When a silicon vacancy close to the interface between a SiO2 overlayer and 4H-SiC(11-20) (4H-SiC side of interface 1, depth 6.8 Å, site with 4 C neighbors) is calculated with hybrid DFT (HSE06) (remark: one site in one model), the net spin moment of the cell at charge -3 is 1 μ_B, the d_min(C–C) across the vacancy, q = -3 is 3.30 Å and the highest Hirshfeld atomic spin density, on C, q = -3 is 0.56 μ_B.